* monoclinic SrAgBiSe3 (No. 11): r2SCAN theoretical VBM–CBM gap 1.14 eV